Calculated properties

## trigonal Ga3BN3As (#156)
PBEsol results
theoretical energy band gap: 0.00 eV

## LaAuGa (Imm2)
PBEsol results
theoretical energy band gap: 0.00 eV

## trigonal PdBaAsO6 (#149)
PBEsol results
ΔHf: -1.39 eV/atom

## tetragonal Ga2CuAgSe4 (#121)
PET-MAD-S 1.6+D3(BJ) (machine-learned potential) results
remark: without LO-TO splitting
highest Γ-point phonon frequency: 254 cm-1

## CuAgBr2Cl2 (C2)
rVV10 results
remark: not the ground state
mean atomic volume: 25.1 Å3/atom

## cubic GaCoGe (#216)
LDA results
theoretical energy band gap: 0.00 eV

## La6AsP3 (Cm)
MACE-MPA-0 (machine-learned potential) results
Hill shear modulus: 15.26 GPa
polycrystalline Young's modulus (Hill): 40.38 GPa
frequency of the highest optical mode at Γ in the computed cell: 252.9 cm-1
energy relative to the composition-weighted average of La3P2 and La3As2 in their P-3m1 forms: 1.250 meV atom⁻¹
νH: 0.324
isotropic aggregate VP: 3.383 km s⁻¹

## trigonal W3Ta2Nb (#164)
PBEsol results
theoretical energy band gap: 0.00 eV